Relaxed structures from a DFT study of these cases:
- As on Ga's site with added H near the interface of Al2O3 on cation-terminated In0.5Ga0.5As(001)
- As on Ga's site near the interface of Al2O3 on cation-terminated In0.5Ga0.5As(001)

They can include metastable forms and reference structures, such as a clean host or a free molecule. Learned potentials proposed many of the starting structures, and made any amorphous part.

A periodic cell (Al58As49Ga27H3In28O98, charge -1), relaxed in r2SCAN:
263
Lattice="11.849 0 0 0 11.7451 0 0.4268 0.5867 31.418" pbc="T T T"
In 6.537 5.623 0.023
In 0.463 0.111 0.064
Ga 9.102 3.132 0.104
O 7.871 10.585 0.132
Ga 2.67 3.304 0.244
In 11.434 6.595 0.275
In 6.128 0.058 0.452
Ga 8.974 9.266 0.849
Ga 2.912 9.171 0.86
As 4.386 4.739 1.5
As 7.644 1.81 1.642
As 10.258 4.707 1.661
As 7.534 7.463 1.745
As 1.679 1.666 1.824
As 1.551 7.464 1.816
As 10.549 10.771 1.874
As 4.424 10.63 2.006
In 0.044 3.209 3.126
In 5.917 3.262 3.069
Ga 9.012 0.358 3.2
Ga 3.103 6.076 3.174
Ga 8.882 6.069 3.245
In 5.999 8.959 3.284
In 0.081 9.104 3.309
Ga 3.001 0.344 3.396
As 1.689 4.635 4.615
As 7.637 10.544 4.604
As 4.457 1.797 4.709
As 10.289 1.823 4.689
As 7.512 4.62 4.677
As 4.327 7.582 4.71
As 10.298 7.564 4.665
As 1.68 10.538 4.781
In 6.033 0.24 6.124
In 11.86 0.291 6.143
Ga 3.026 3.215 6.147
In 0.092 6.112 6.113
Ga 8.956 9.076 6.113
Ga 8.904 3.205 6.166
In 5.96 6.122 6.157
Ga 3.022 9.067 6.214
As 7.575 1.722 7.641
As 1.626 1.756 7.579
As 4.369 4.665 7.631
As 10.314 4.651 7.575
As 1.645 7.59 7.628
As 7.57 7.631 7.565
As 4.412 10.548 7.607
As 10.297 10.53 7.608
Ga 2.986 0.273 9.019
Ga 8.949 6.143 8.993
Ga 8.945 0.25 9.099
In 5.966 3.198 9.115
In 11.874 3.181 9.102
Ga 3.01 6.127 9.091
In 5.989 9.072 9.09
In 11.884 9.056 9.099
As 4.3 1.732 10.499
As 1.613 4.689 10.542
As 7.595 4.732 10.492
As 10.318 7.506 10.511
As 4.396 7.578 10.541
As 1.642 10.56 10.505
As 10.315 1.691 10.586
As 7.61 10.496 10.551
In 5.953 0.267 11.898
Ga 2.973 9.043 11.939
Ga 2.953 3.21 11.986
Ga 8.92 3.236 11.958
Ga 9.024 8.99 11.978
In 11.891 6.104 12.101
In 6.021 6.151 12.053
In 11.872 11.901 12.095
As 7.351 1.94 13.263
As 4.349 10.521 13.334
As 4.313 4.717 13.431
As 1.581 1.796 13.479
As 1.635 7.648 13.516
As 7.645 7.596 13.544
As 10.232 10.432 13.466
As 10.309 4.594 13.569
H 9.332 11.905 14.596
Ga 3.045 0.298 14.753
In 5.986 9.175 14.842
In 5.879 3.292 14.923
Ga 3.026 6.176 14.908
In 11.759 9.012 14.967
Ga 8.978 6.072 15.062
In 11.894 3.181 15.177
As 8.453 1.064 15.491
As 1.571 10.699 16.187
As 4.512 1.515 16.294
As 4.496 7.612 16.36
As 7.398 10.758 16.409
As 7.602 4.548 16.504
As 1.789 4.725 16.466
As 10.393 7.45 16.655
As 10.508 1.716 16.903
Ga 2.882 9.084 17.39
Ga 8.811 9.129 17.524
Ga 3.121 2.948 17.623
In 6.421 6.484 17.765
In 0.596 0.451 18.139
Ga 8.891 3.014 18.169
O 1.556 7.998 18.167
In 6.093 0.458 18.289
In 0.506 6.191 18.268
O 7.396 8.193 18.386
O 1.749 2.136 18.647
O 4.398 3.348 18.95
O 7.881 1.566 18.958
O 2.791 10.069 19.088
H 9.328 4.063 19.231
O 8.78 10.177 19.156
O 3.418 6.032 19.517
O 4.371 0.713 19.616
Al 1.364 8.981 19.594
O 5.717 10.221 19.73
O 0.771 4.651 19.766
Al 4.64 4.86 19.783
O 6.117 5.867 19.783
Al 7.23 9.319 19.76
O 11.502 9.331 19.809
Al 1.206 2.987 20.082
Al 10.24 10.666 20.146
Al 4.056 10.792 20.147
O 11.764 11.731 20.063
O 11.854 6.995 20.492
Al 4.415 2.269 20.581
Al 8.06 1.489 20.765
O 11.515 2.519 20.818
O 6.314 2.211 20.927
Al 3.155 6.837 20.992
O 2.32 8.346 20.95
O 9.631 0.516 21.125
O 2.65 2.961 21.111
Al 0.519 5.54 21.248
O 7.26 8.228 21.2
Al 11.046 8.364 21.34
O 4.814 4.052 21.378
Al 6.255 6.736 21.354
O 8.61 3.103 21.542
O 9.653 9.59 21.457
Al 11.48 0.869 21.665
O 3.228 10.643 21.814
Al 10.346 3.303 21.94
Al 6.752 3.705 21.922
O 7.395 11.936 21.93
O 2.183 5.689 22.002
O 4.607 6.954 21.991
O 4.346 1.226 22.184
O 11.017 4.926 22.23
O 1.302 0.951 22.413
Al 3.126 4.105 22.441
O 6.981 5.458 22.358
O 9.937 7.409 22.472
Al 8.54 8.578 22.503
O 0.383 9.082 22.519
Al 2.2 9.271 22.471
Al 6.031 1.108 22.604
Al 9.028 11.499 22.811
Al 2.923 12.131 22.828
O 10.905 11.476 23.079
O 11.062 2.335 23.251
O 6.556 2.717 23.376
Al 10.332 6.041 23.48
O 1.656 3.769 23.617
O 2.922 8.116 23.639
O 4.209 4.77 23.702
O 8.584 9.98 23.689
Al 1.099 2.082 23.809
Al 3.853 6.578 23.794
O 7.644 7.7 23.836
Al 11.849 10.238 23.828
O 8.873 1.181 23.956
Al 7.335 5.997 24.04
O 1.828 10.343 24.087
O 9.006 5.186 24.239
O 6.206 0.47 24.377
O 2.847 1.303 24.373
O 11.797 6.375 24.441
Al 7.367 1.787 24.608
Al 1.228 5.123 24.734
O 5.312 6.818 24.749
Al 10.359 1.674 24.889
Al 8.205 8.945 25.104
Al 2.437 8.988 25.104
O 12.137 1.469 25.245
Al 5.086 4.679 25.247
O 11.057 9.555 25.241
O 6.85 4.804 25.252
O 2.674 5.953 25.262
O 6.383 9.549 25.398
O 9.505 7.569 25.563
Al 8.58 4.143 25.708
Al 11.438 7.774 25.709
O 10.274 3.355 25.78
Al 6.11 11.232 25.849
Al 3.738 1.477 25.893
Al 5.425 8.165 25.904
O 4.671 3.043 25.968
O 7.861 2.527 26.078
O 1.279 8.315 26.22
O 3.76 8.768 26.228
O 9.787 0.497 26.272
O 1.072 4.312 26.313
O 4.607 11.809 26.545
O 8.621 9.703 26.701
Al 10.317 10.506 26.699
Al 0.779 1.051 26.85
O 4.573 5.369 26.915
Al 2.659 5.113 27.024
O 2.433 1.499 27.131
Al 11.455 3.664 27.087
Al 9.411 6.649 27.06
O 11.175 6.565 27.053
O 6.603 7.476 27.089
O 12.133 11.175 27.063
O 6.98 12.051 27.202
O 8.765 5.036 27.258
Al 8.494 1.272 27.363
Al 2.629 8.099 27.604
Al 4.896 3.668 27.737
O 11.581 2.069 27.872
O 1.951 6.454 27.991
Al 7.656 8.835 28.036
Al 5.634 6.335 28.135
O 3.143 3.818 28.214
O 10.848 9.45 28.212
O 4.194 7.563 28.413
O 6.081 9.71 28.445
Al 5.442 12.105 28.35
O 4.948 2.094 28.466
O 8.85 2.658 28.541
O 6.308 4.612 28.477
Al 12.14 6.202 28.451
O 8.889 7.459 28.469
Al 12.235 10.418 28.623
Al 8.053 4.212 28.721
O 11.773 4.493 28.686
O 1.984 9.528 28.691
Al 3.114 1.963 28.767
O 9.254 12.041 28.817
O 3.74 11.906 29.15
Al 10.566 1.421 29.223
Al 5.216 8.567 29.438
Al 10.014 8.471 29.461
O 8.46 9.499 29.52
O 6.21 7.115 29.75
O 11.458 7.184 29.677
O 11.761 11.775 29.716
Al 3.046 10.479 29.765
Al 8.09 11.155 29.789
O 6.538 12.029 29.825
O 1.739 2.13 29.912
Al 0.653 3.531 30.021
O 8.348 4.747 30.432
O 10.907 2.676 30.571
O 4.197 9.384 30.588
H 4.128 3.223 30.692
O 1.503 4.652 31.062
O 10.462 8.799 31.184
O 2.145 10.779 31.241

A periodic cell (Al58As49Ga27H3In28O98, charge -1), relaxed in r2SCAN:
263
Lattice="11.849 0 0 0 11.7451 0 0.4268 0.5867 31.418" pbc="T T T"
In 6.549 5.63 0.019
In 0.483 0.109 0.067
Ga 9.112 3.133 0.094
O 7.892 10.595 0.132
Ga 2.685 3.307 0.24
In 11.447 6.607 0.274
In 6.148 0.067 0.453
Ga 8.993 9.276 0.849
Ga 2.932 9.173 0.864
As 4.404 4.745 1.5
As 7.665 1.819 1.646
As 10.275 4.711 1.654
As 7.553 7.47 1.742
As 1.702 1.67 1.825
As 1.568 7.47 1.822
As 10.572 10.778 1.875
As 4.444 10.637 2.006
In 0.071 3.224 3.119
In 5.943 3.279 3.072
Ga 9.044 0.374 3.201
Ga 3.128 6.085 3.174
Ga 8.906 6.079 3.241
In 6.025 8.971 3.283
In 0.107 9.119 3.315
Ga 3.028 0.355 3.397
As 1.716 4.644 4.615
As 7.669 10.558 4.596
As 4.485 1.809 4.709
As 10.326 1.838 4.693
As 7.539 4.637 4.683
As 4.354 7.594 4.712
As 10.322 7.577 4.665
As 1.708 10.553 4.788
In 6.075 0.259 6.115
Ga 3.06 3.232 6.148
In 0.126 6.132 6.107
Ga 8.985 9.096 6.111
In 11.903 0.317 6.156
Ga 8.942 3.225 6.166
In 5.993 6.146 6.164
Ga 3.054 9.082 6.218
As 7.609 1.743 7.637
As 1.683 1.772 7.599
As 4.401 4.683 7.633
As 10.352 4.675 7.576
As 1.674 7.607 7.631
As 7.599 7.663 7.574
As 4.467 10.558 7.597
As 10.328 10.552 7.607
Ga 3.076 0.29 9.021
Ga 8.991 6.18 8.988
Ga 8.978 0.271 9.093
In 6.01 3.225 9.112
In 11.921 3.212 9.1
Ga 3.044 6.147 9.093
In 6.019 9.092 9.116
In 11.919 9.086 9.097
As 4.389 1.746 10.528
As 7.622 4.782 10.481
As 10.34 7.555 10.519
As 1.726 10.567 10.476
As 10.335 1.729 10.57
As 1.657 4.714 10.552
As 4.426 7.586 10.558
As 7.627 10.549 10.575
Ga 8.957 3.31 11.944
In 11.992 0.242 12.003
In 6.009 0.3 12.006
Ga 3.024 3.235 11.983
Ga 8.97 8.992 11.985
Ga 3.019 9.06 11.96
In 6.057 6.175 12.079
In 11.93 6.153 12.09
As 10.474 10.332 13.336
As 7.488 1.979 13.35
As 4.396 10.508 13.378
As 1.633 1.843 13.467
As 4.406 4.678 13.459
As 10.345 4.654 13.549
As 1.68 7.652 13.535
As 7.63 7.641 13.596
H 10.344 1.5 13.702
As 9.344 0.631 14.537
Ga 3.062 0.308 14.725
Ga 3.078 6.154 14.905
In 5.908 3.224 15.022
In 6.025 9.242 15
In 11.948 3.266 15.148
Ga 9.001 6.095 15.051
In 11.816 8.954 15.083
As 1.593 10.719 16.188
As 4.485 1.466 16.326
As 7.505 10.911 16.314
As 4.497 7.595 16.369
As 7.624 4.559 16.511
As 1.818 4.753 16.486
As 10.442 1.705 16.657
As 10.336 7.461 16.697
Ga 2.888 9.076 17.402
Ga 8.687 9.18 17.484
Ga 3.094 2.925 17.619
In 6.403 6.462 17.788
In 0.479 0.488 18.052
Ga 8.845 2.897 18.07
O 1.527 8.008 18.152
In 0.475 6.198 18.275
In 6.108 12.065 18.271
O 7.386 8.151 18.419
O 1.678 2.13 18.607
O 7.859 1.528 18.949
O 4.365 3.328 18.948
H 9.507 3.848 19.108
O 2.792 10.046 19.091
O 8.734 10.169 19.165
O 3.406 6.024 19.512
O 4.379 0.682 19.609
Al 1.356 8.985 19.59
O 0.752 4.638 19.755
Al 4.613 4.837 19.785
O 6.102 5.827 19.796
Al 7.217 9.281 19.783
O 11.502 9.335 19.834
O 5.696 10.167 19.763
O 11.695 11.751 19.979
Al 1.185 2.972 20.069
Al 10.203 10.646 20.13
Al 4.048 10.771 20.156
O 11.821 6.975 20.482
Al 4.409 2.241 20.564
Al 8.042 1.479 20.753
O 11.501 2.507 20.821
O 6.302 2.205 20.924
O 2.294 8.326 20.949
Al 3.135 6.821 20.99
O 9.611 0.503 21.125
O 2.63 2.937 21.092
Al 0.498 5.524 21.24
O 7.246 8.195 21.221
Al 11.032 8.351 21.343
O 4.787 4.031 21.379
Al 6.235 6.71 21.36
O 9.631 9.566 21.449
O 8.595 3.099 21.526
Al 11.461 0.845 21.629
O 3.207 10.624 21.813
Al 10.33 3.289 21.94
Al 6.74 3.693 21.92
O 7.38 11.929 21.93
O 2.162 5.667 21.992
O 4.586 6.933 21.99
O 4.332 1.208 22.177
O 10.999 4.913 22.229
O 1.28 0.931 22.394
Al 3.112 4.082 22.429
O 6.961 5.442 22.371
O 9.929 7.396 22.48
Al 8.53 8.559 22.51
O 0.368 9.058 22.527
Al 2.184 9.25 22.472
Al 6.016 1.098 22.603
Al 9.015 11.489 22.806
Al 2.905 12.116 22.818
O 10.898 11.457 23.052
O 11.045 2.334 23.259
O 6.545 2.705 23.375
Al 10.318 6.026 23.484
O 1.644 3.749 23.61
O 2.911 8.098 23.638
O 4.193 4.751 23.701
O 8.58 9.97 23.689
Al 1.07 2.067 23.791
Al 3.843 6.56 23.794
Al 11.837 10.227 23.824
O 7.641 7.689 23.852
O 8.867 1.166 23.956
Al 7.309 5.991 24.052
O 1.815 10.327 24.086
O 8.989 5.179 24.247
O 6.196 0.461 24.378
O 2.83 1.284 24.364
O 11.787 6.358 24.444
Al 7.36 1.775 24.604
Al 1.219 5.106 24.728
O 5.312 6.808 24.735
Al 10.346 1.671 24.895
Al 8.204 8.939 25.108
Al 2.428 8.974 25.102
O 12.125 1.452 25.238
Al 5.074 4.646 25.241
O 11.05 9.549 25.243
O 6.834 4.788 25.258
O 2.663 5.94 25.258
O 6.38 9.542 25.4
O 9.504 7.565 25.57
Al 8.568 4.136 25.712
Al 11.43 7.763 25.709
O 10.265 3.349 25.79
Al 3.727 1.456 25.883
Al 5.424 8.154 25.894
Al 6.107 11.224 25.851
O 4.661 3.021 25.968
O 7.856 2.516 26.073
O 1.272 8.305 26.223
O 3.755 8.749 26.223
O 9.781 0.492 26.277
O 1.066 4.297 26.311
O 4.603 11.797 26.546
O 8.616 9.698 26.705
Al 10.313 10.5 26.699
Al 0.774 1.04 26.841
O 4.564 5.353 26.907
Al 2.651 5.099 27.018
O 2.428 1.483 27.126
Al 11.451 3.655 27.09
Al 9.405 6.641 27.063
O 11.169 6.552 27.056
O 6.596 7.467 27.086
O 12.13 11.166 27.064
O 6.977 12.043 27.206
O 8.751 5.033 27.26
Al 8.489 1.271 27.368
Al 2.627 8.085 27.601
Al 4.888 3.656 27.737
O 11.581 2.058 27.873
O 1.948 6.441 27.989
Al 7.651 8.83 28.038
Al 5.625 6.325 28.13
O 3.135 3.803 28.21
O 10.845 9.443 28.212
O 4.19 7.55 28.416
O 6.076 9.704 28.444
Al 5.443 12.095 28.353
O 4.945 2.084 28.471
O 8.82 2.655 28.542
O 6.294 4.607 28.481
Al 12.137 6.194 28.453
O 8.886 7.455 28.473
Al 0.388 10.404 28.62
Al 8.038 4.21 28.722
O 11.774 4.484 28.689
O 1.985 9.514 28.694
Al 3.112 1.947 28.76
O 9.263 12.04 28.823
O 3.738 11.894 29.148
Al 10.591 1.395 29.231
Al 5.215 8.558 29.435
Al 10.013 8.468 29.462
O 8.456 9.494 29.524
O 6.212 7.11 29.746
O 11.457 7.177 29.679
O 11.776 11.759 29.721
Al 3.047 10.467 29.766
Al 8.097 11.153 29.79
O 6.541 12.02 29.83
O 1.744 2.121 29.915
Al 0.662 3.526 30.021
O 8.351 4.749 30.431
O 10.915 2.666 30.569
O 4.202 9.375 30.59
H 4.145 3.234 30.688
O 1.513 4.645 31.061
O 10.476 8.809 31.179
O 2.158 10.775 31.248

A periodic cell (Al58As49Ga27H3In28O98, net moment 1 μB), relaxed in r2SCAN:
263
Lattice="11.849 0 0 0 11.7451 0 0.4268 0.5867 31.418" pbc="T T T"
In 6.55 5.622 0.017
In 0.48 0.106 0.057
Ga 9.117 3.13 0.099
O 7.897 10.591 0.13
Ga 2.682 3.304 0.237
In 11.453 6.602 0.273
In 6.154 0.062 0.452
Ga 8.998 9.273 0.848
Ga 2.933 9.169 0.86
As 4.406 4.739 1.508
As 7.671 1.812 1.654
As 10.28 4.71 1.66
As 7.558 7.466 1.743
As 1.703 1.663 1.823
As 1.572 7.466 1.827
As 10.574 10.777 1.88
As 4.448 10.632 2.005
In 0.077 3.22 3.115
In 5.948 3.273 3.072
Ga 9.05 0.37 3.212
Ga 3.134 6.083 3.18
Ga 8.91 6.076 3.241
In 6.028 8.966 3.279
In 0.111 9.116 3.313
Ga 3.033 0.352 3.393
As 1.72 4.638 4.623
As 7.67 10.548 4.609
As 4.489 1.804 4.713
As 10.336 1.84 4.705
As 7.546 4.632 4.689
As 4.362 7.594 4.722
As 10.325 7.575 4.67
As 1.714 10.55 4.79
In 6.075 0.253 6.117
In 0.129 6.129 6.105
Ga 8.989 9.087 6.118
In 11.915 0.315 6.156
Ga 3.067 3.226 6.15
Ga 8.95 3.229 6.173
In 6.003 6.142 6.164
Ga 3.059 9.082 6.22
As 7.617 1.737 7.639
As 1.696 1.765 7.615
As 4.409 4.681 7.638
As 10.355 4.686 7.598
As 1.68 7.602 7.635
As 7.608 7.649 7.596
As 4.466 10.559 7.614
As 10.334 10.552 7.609
Ga 3.083 0.289 9.043
Ga 8.998 6.18 9.026
Ga 8.985 0.268 9.09
In 6.02 3.221 9.101
In 11.934 3.215 9.096
Ga 3.051 6.144 9.091
In 6.018 9.084 9.115
In 11.921 9.082 9.085
As 4.412 1.75 10.549
As 7.626 4.756 10.51
As 1.721 10.552 10.49
As 10.345 1.729 10.569
As 1.669 4.712 10.558
As 4.428 7.58 10.568
As 10.349 7.581 10.555
As 7.63 10.544 10.575
In 6.015 0.274 12.011
In 12.008 0.262 11.995
Ga 3.038 3.239 11.986
Ga 8.989 3.299 11.957
Ga 8.944 9.002 12.009
Ga 3.022 9.052 11.966
In 6.058 6.169 12.082
In 11.942 6.15 12.087
As 7.516 1.948 13.39
As 10.467 10.366 13.376
As 4.397 10.498 13.384
As 1.651 1.843 13.47
As 4.419 4.669 13.475
As 1.677 7.652 13.546
As 10.357 4.658 13.554
As 7.632 7.624 13.608
H 10.359 1.509 13.685
As 9.383 0.651 14.539
Ga 3.074 0.306 14.724
Ga 3.082 6.152 14.921
In 6.032 9.231 14.991
In 5.907 3.22 15.062
In 11.981 3.286 15.127
Ga 9.013 6.09 15.063
In 11.824 8.94 15.119
As 1.616 10.708 16.185
As 4.479 1.453 16.344
As 7.531 10.913 16.276
As 4.51 7.593 16.378
As 7.631 4.557 16.528
As 1.818 4.758 16.505
As 10.454 1.682 16.605
As 10.338 7.451 16.716
Ga 2.903 9.069 17.415
Ga 8.704 9.187 17.481
Ga 3.086 2.922 17.629
In 6.409 6.464 17.804
Ga 8.828 2.858 18.039
In 0.513 0.44 18.061
O 1.526 8.015 18.148
In 0.482 6.203 18.306
In 6.111 12.065 18.274
O 7.383 8.172 18.399
O 1.643 2.133 18.589
O 7.853 1.513 18.941
O 4.36 3.332 18.942
H 9.626 3.745 19.035
O 2.797 10.048 19.091
O 8.738 10.182 19.147
O 3.399 6.025 19.509
O 4.368 0.69 19.596
Al 1.359 8.983 19.595
O 5.714 10.203 19.721
O 0.747 4.634 19.76
Al 4.605 4.838 19.787
O 6.097 5.829 19.796
Al 7.228 9.291 19.778
O 11.507 9.341 19.831
O 11.684 11.765 19.969
Al 1.175 2.966 20.072
Al 10.201 10.651 20.133
Al 4.051 10.782 20.155
O 11.823 6.972 20.472
Al 4.409 2.24 20.568
Al 8.039 1.477 20.755
O 11.492 2.508 20.818
O 6.301 2.204 20.913
O 2.297 8.323 20.945
Al 3.133 6.816 20.994
O 9.606 0.498 21.123
O 2.628 2.932 21.084
Al 0.493 5.521 21.248
O 7.235 8.2 21.209
Al 11.03 8.349 21.339
O 4.783 4.026 21.375
Al 6.232 6.711 21.365
O 9.621 9.554 21.429
O 8.595 3.101 21.508
Al 11.452 0.854 21.644
O 3.214 10.618 21.806
Al 10.325 3.29 21.943
Al 6.737 3.69 21.918
O 7.375 11.923 21.923
O 2.158 5.662 21.99
O 4.584 6.928 21.989
O 4.332 1.197 22.17
O 10.994 4.913 22.231
O 1.281 0.925 22.39
Al 3.105 4.077 22.432
O 6.959 5.437 22.367
O 9.929 7.393 22.473
Al 8.527 8.554 22.505
O 0.368 9.055 22.52
Al 2.186 9.246 22.472
Al 6.014 1.088 22.609
Al 9.009 11.488 22.811
Al 2.904 12.106 22.82
O 10.893 11.445 23.043
O 11.042 2.314 23.246
O 6.546 2.696 23.369
Al 10.313 6.029 23.491
O 1.639 3.744 23.605
O 2.911 8.093 23.635
O 4.192 4.744 23.698
O 8.579 9.963 23.681
Al 1.077 2.058 23.794
Al 3.841 6.554 23.803
O 7.639 7.683 23.841
Al 11.836 10.221 23.821
O 8.861 1.166 23.952
Al 7.303 5.985 24.052
O 1.819 10.325 24.075
O 8.984 5.171 24.241
O 6.195 0.454 24.377
O 2.83 1.282 24.36
O 11.788 6.356 24.44
Al 7.355 1.772 24.608
Al 1.218 5.102 24.729
O 5.316 6.801 24.733
Al 10.344 1.665 24.895
Al 8.204 8.932 25.104
Al 2.431 8.973 25.1
O 12.123 1.443 25.234
Al 5.072 4.636 25.241
O 11.05 9.544 25.239
O 6.833 4.777 25.254
O 2.665 5.934 25.255
O 6.381 9.534 25.395
O 9.504 7.554 25.56
Al 8.569 4.13 25.71
Al 11.434 7.759 25.708
O 10.267 3.344 25.78
Al 3.724 1.45 25.884
Al 5.425 8.148 25.896
Al 6.103 11.214 25.851
O 4.661 3.012 25.966
O 7.857 2.51 26.077
O 1.275 8.302 26.218
O 3.758 8.745 26.22
O 1.067 4.292 26.309
O 9.778 12.229 26.27
O 4.599 11.789 26.542
O 8.618 9.688 26.702
Al 10.313 10.493 26.7
Al 0.769 1.036 26.842
O 4.566 5.346 26.906
Al 2.652 5.093 27.021
O 2.424 1.478 27.125
Al 11.449 3.653 27.087
Al 9.407 6.635 27.059
O 11.171 6.551 27.053
O 6.6 7.459 27.084
O 12.125 11.161 27.063
O 6.973 12.037 27.203
O 8.758 5.023 27.258
Al 8.488 1.258 27.364
Al 2.628 8.082 27.6
Al 4.891 3.648 27.737
O 11.578 2.057 27.869
O 1.949 6.438 27.986
Al 7.654 8.821 28.038
Al 5.629 6.317 28.129
O 3.136 3.797 28.21
O 10.845 9.437 28.213
O 4.192 7.546 28.411
O 6.079 9.697 28.443
Al 5.441 12.087 28.353
O 4.945 2.076 28.469
O 8.842 2.644 28.544
O 6.301 4.597 28.477
Al 12.138 6.191 28.451
O 8.888 7.447 28.47
Al 12.233 10.404 28.622
Al 8.047 4.2 28.722
O 11.775 4.481 28.686
O 1.982 9.511 28.692
Al 3.111 1.941 28.758
O 9.259 12.027 28.814
O 3.737 11.888 29.147
Al 10.57 1.406 29.223
Al 5.215 8.552 29.434
Al 10.014 8.46 29.462
O 8.456 9.483 29.527
O 6.211 7.101 29.745
O 11.457 7.17 29.681
O 11.767 11.763 29.718
Al 3.045 10.46 29.764
Al 8.096 11.142 29.788
O 6.542 12.014 29.83
O 1.747 2.12 29.917
Al 0.661 3.523 30.019
O 8.352 4.738 30.434
O 10.914 2.667 30.571
O 4.2 9.368 30.588
H 4.151 3.245 30.687
O 1.51 4.643 31.065
O 10.481 8.804 31.181
O 2.156 10.77 31.248
